Simulation summary

formula & system & theory & remark & result \\
\hline
the aqueous cleavage of the Si-Ge bond of Si(GeH3)(OH)2-GeH3 (a cluster model of SiGe) by OH⁻ with N(CH3)4⁺ & 3 further explicit waters, etchant at 1 mol/L, its parts already together, associative path & r2SCAN-D4/SMD//B3LYP-D4 & this method missed its lab check; ωB97M-V's barriers for Ge and SiGe are far above those from measured etch rates & largest free energy barrier at 25 °C measured from the reactants or any preceding minimum 52.5 kJ mol⁻¹; common logarithm of the transition-state theory (TST) rate per bond per second with 1 molar pre-associated etchant at 25 °C 3.6 \\
bare (0001)-oriented ruthenium surface & surface Ru atom (bonded to H and 9 Ru, and to Si of the adsorbate; 0.1 Å above the adsorbate-free surface's top heavy atom; one of 2 alike) beside reacted SiH2Cl2 (split into Cl2Si (on Ru) and 2 × H (on Ru)), coverage 0.99 per nm² & r2SCAN on r2SCAN+rVV10 geometries & other products may be lower & ground-state partial charge on Ru from Bader analysis -0.23 e; Ru Bader charge (core-hole state, incl. hole charge) -0.51 e \\